First-principles data

We ran r²SCAN+rVV10 on the (2 3 0) face of ZnIn2SnN4 (space group Pmn2_1) and found that its surface energy is 1.68 J/m². When Gd2Mn2Ni5Cu3 (space group Cmcm) is calculated with DFT-r2SCAN, the volume is 14.5 Å³ per atom.